Computed values

Calculations on Zr2Si in I4/mcm (on the lattice of Zr2Ge) with HISS (remark: without LO-TO splitting) yield an ω_max(Γ) of 336 cm⁻¹.

Calculations on Ge2BiAsSe5 in Cm, no. 8 with DFT-PBEsol (remark: without LO-TO splitting) yield an ω_max(Γ) of 201 cm⁻¹.

Calculations on K2CoF2Br2 in C2/m (+2% biaxial strain in the (001) plane, other dimensions held) with DFT-HSE06 (remark: without LO-TO splitting) yield an ω_max(Γ) of 456 cm⁻¹.

With DFT-HSE06, we obtain for Na2POF5 in Imm2, no. 44 (remark: without LO-TO splitting) an ω_max(Γ) of 1082 cm⁻¹.